First-principles data

Crystal	System	Method	Remark	¹⁷O quadrupolar coupling constant C_Q [MHz]
amorphous phase of In-Ga-Zn-O with 1:2:1 cation stoichiometry	O atom (bonded to 1 In, 1 Ga and 1 Zn; 3.04 Å from the defect) at an O vacancy holding two H (charge +2; as one H on metal and a hydroxyl; the missing O was bonded to 1 In, 1 Ga and 1 Zn; nearest metals Zn at 1.9 Å, Ga at 2.1 Å, In at 2.9 Å, Ga at 3.3 Å and Ga at 3.3 Å)	LAK on r2SCAN geometries	such values missed their lab check; a learned potential made the glass	5.56